DFT results

compound  space group  system  functional  density of states within about 0.4 eV of the Fermi energy [states/eV per atom]
Y₂Pt  No. 62  -  DFT (r2SCAN)  0.893
Sc₂MgGa  No. 225  -  DFT (r2SCAN)  0.646
TaRuCo  P63/mmc  neutral Co vacancy, 36-atom cell  HSEsol  0.376
Y₄Al₃Zn₃  No. 38  -  EV93  0.698
Y₃IrPdAgIn₃  No. 143  -  hybrid DFT (HSE06)  0.431
W₂RuPt  No. 139  neutral Pt vacancy, calculated in a cell of 32 atoms  DFT-PBEsol  0.587
Ta₂NbIn₂S₆  No. 5  Te on the S site, 1 of 18 replaced  optB88-vdW  0.283
ScInAl  No. 187  neutral antisite In on the Al sublattice, calculated in a cell of 36 atoms  DFT (r2SCAN)  0.410